Calculated properties

InGaZnO4 (amorphous, low density, 5.53 g/cm³), Zn atom (with a share of the trapped electrons; neighbours O at 1.93 and 1.97 Å; nearest metal Ga at 2.34 Å; 1.66 Å from the defect) at an O vacancy (charge 0; the missing O was bonded to 2 Ga and 3 Zn; nearest metals Zn at 1.7 Å, Ga at 1.7 Å, Ga at 2.3 Å, Zn at 2.4 Å and Zn at 2.5 Å) by r²SCAN ΔSCF (remark: not checked against measurements; a learned potential made the glass) → ΔBE(Zn 2p) relative to the Zn mean in the defect-free film 0.57 eV